{"compound": "amorphous SiO2/largely crystalline HfO2 with an oxide layer of 50% B and 50% V", "method": "r2SCAN with HSE06's opening", "remark": "a learned potential made the glass", "calculated slab band-gap energy [eV]": 3.196}
{"compound": "amorphous SiO2/largely crystalline HfO2 with an oxide layer of 75% Sr and 25% Ho", "method": "r2SCAN with HSE06's opening", "remark": "a learned potential made the glass; 4f levels left out", "calculated slab band-gap energy [eV]": 4.780}
{"compound": "a-SiO2/largely crystalline HfO2 stack with a dipole layer of 75% B/25% Zr oxide", "method": "r2SCAN with HSE06's opening", "remark": "a learned potential made the glass", "calculated slab band-gap energy [eV]": 5.063}
{"compound": "amorphous SiO2/largely crystalline HfO2 with an oxide layer of 50% Ta and 50% V", "method": "r2SCAN with HSE06's opening", "remark": "a learned potential made the glass", "calculated slab band-gap energy [eV]": 3.276}
{"compound": "a-SiO2/largely crystalline HfO2 stack with a dipole layer of 50% Gd/50% Yb oxide", "method": "r2SCAN with HSE06's opening", "remark": "a learned potential made the glass; 4f levels left out", "calculated slab band-gap energy [eV]": 4.964}
{"compound": "a-SiO2/largely crystalline HfO2 stack with a dipole layer of 75% Y/25% Ge oxide", "method": "r2SCAN with HSE06's opening", "remark": "a learned potential made the glass", "calculated slab band-gap energy [eV]": 4.925}
{"compound": "a-SiO2/largely crystalline HfO2 stack with a dipole layer of 50% Nd/50% W oxide", "method": "r2SCAN with HSE06's opening", "remark": "a learned potential made the glass; 4f levels left out", "calculated slab band-gap energy [eV]": 4.178}
{"compound": "amorphous SiO2/largely crystalline HfO2 with an oxide layer of 50% Ga and 50% Lu", "method": "r2SCAN with HSE06's opening", "remark": "a learned potential made the glass", "calculated slab band-gap energy [eV]": 4.674}
{"compound": "a-SiO2/largely crystalline HfO2 stack with a dipole layer of 75% La/25% P oxide", "method": "r2SCAN with HSE06's opening", "remark": "a learned potential made the glass", "calculated slab band-gap energy [eV]": 4.917}
{"compound": "a-SiO2/largely crystalline HfO2 stack with a dipole layer of 75% Zr/25% Nd oxide", "method": "r2SCAN with HSE06's opening", "remark": "a learned potential made the glass; 4f levels left out", "calculated slab band-gap energy [eV]": 4.934}
{"compound": "amorphous SiO2/largely crystalline HfO2 with an oxide layer of Y, at 10.9×10¹⁴ cations/cm²", "method": "r2SCAN with HSE06's opening", "remark": "a learned potential made the glass; this method failed its lab check", "calculated slab band-gap energy [eV]": 4.951}
{"compound": "amorphous SiO2/largely crystalline HfO2 with an oxide layer of 50% Be and 50% Tm", "method": "r2SCAN with HSE06's opening", "remark": "a learned potential made the glass; 4f levels left out", "calculated slab band-gap energy [eV]": 5.011}
{"compound": "a-SiO2/predominantly crystalline HfO2 with an oxide dipole layer of Po", "method": "r2SCAN with HSE06's opening", "remark": "a learned potential made the glass", "calculated slab band-gap energy [eV]": 3.463}
{"compound": "amorphous SiO2/largely crystalline HfO2 with an oxide layer of 50% La and 50% Ta", "method": "r2SCAN with HSE06's opening", "remark": "a learned potential made the glass", "calculated slab band-gap energy [eV]": 4.899}
{"compound": "a-SiO2/largely crystalline HfO2 stack with a dipole layer of 75% Li/25% Dy oxide", "method": "r2SCAN with HSE06's opening", "remark": "a learned potential made the glass; 4f levels left out", "calculated slab band-gap energy [eV]": 4.945}
{"compound": "a-SiO2/largely crystalline HfO2 stack with a dipole layer of 50% Ga/50% Gd oxide", "method": "r2SCAN with HSE06's opening", "remark": "a learned potential made the glass; 4f levels left out", "calculated slab band-gap energy [eV]": 5.051}
{"compound": "amorphous SiO2/largely crystalline HfO2 with an oxide layer of 50% La and 50% Zr", "method": "r2SCAN with HSE06's opening", "remark": "a learned potential made the glass", "calculated slab band-gap energy [eV]": 5.050}
{"compound": "amorphous SiO2/largely crystalline HfO2 with an oxide layer of 75% Sm and 25% Zr", "method": "r2SCAN with HSE06's opening", "remark": "a learned potential made the glass; 4f levels left out", "calculated slab band-gap energy [eV]": 5.035}
{"compound": "a-SiO2/largely crystalline HfO2 stack with a dipole layer of 75% V/25% Sr oxide", "method": "r2SCAN with HSE06's opening", "remark": "a learned potential made the glass", "calculated slab band-gap energy [eV]": 3.065}
{"compound": "amorphous SiO2/largely crystalline HfO2 with an oxide layer of 75% Mg and 25% V", "method": "r2SCAN with HSE06's opening", "remark": "a learned potential made the glass", "calculated slab band-gap energy [eV]": 3.383}
{"compound": "amorphous SiO2/largely crystalline HfO2 with an oxide layer of 50% Ca and 50% Zr", "method": "r2SCAN with HSE06's opening", "remark": "a learned potential made the glass", "calculated slab band-gap energy [eV]": 4.949}
{"compound": "amorphous SiO2/largely crystalline HfO2 with an oxide layer of 50% Lu and 50% Pa", "method": "r2SCAN with HSE06's opening", "remark": "a learned potential made the glass", "calculated slab band-gap energy [eV]": 4.233}
{"compound": "a-SiO2/predominantly crystalline HfO2 with an oxide dipole layer of Pm", "method": "r2SCAN with HSE06's opening", "remark": "a learned potential made the glass; 4f levels left out", "calculated slab band-gap energy [eV]": 4.826}
{"compound": "a-SiO2/largely crystalline HfO2 stack with a dipole layer of 75% Dy/25% La oxide", "method": "r2SCAN with HSE06's opening", "remark": "a learned potential made the glass; 4f levels left out", "calculated slab band-gap energy [eV]": 5.001}